Calculated properties

According to DFT-PBE, GeSiO4 (Cmmm) (+2% uniaxial strain along [100]) has a ΔE vs. the undeformed cell of 4.424 meV atom⁻¹ and an applied uniaxial stress (σ > 0 for tension) of 8.082 GPa.

According to DFT-PBEsol, YGaInN3 (Cm) has a directional harmonic mean hole mass ⟨1/mh*⟩⁻¹ of 1.732 m_0.

At the SevenNet-l3i5+D3(BJ) (machine-learned potential) level, zinc blende InP (+2.4% biaxial strain in the (001) plane, other dimensions held) shows a ΔE vs. the undeformed cell of 13.94 meV atom⁻¹ and a mean biaxial stress (tension positive) of 3.395 GPa.

According to SCAN, Mg4Se3Te (Cm) has a calculated energy gap of 2.62 eV.